Calculations on holes in Cs2ZrO3 (space group Cmcm) with HSE06 + spin-orbit coupling yield a highest power factor normalised by the relaxation time at room temperature of 15 ×10¹⁰ W/(m K² s), a highest power factor normalised by the relaxation time at 600 K of 23 ×10¹⁰ W/(m K² s) and a highest power factor normalised by the relaxation time at 900 K of 24 ×10¹⁰ W/(m K² s).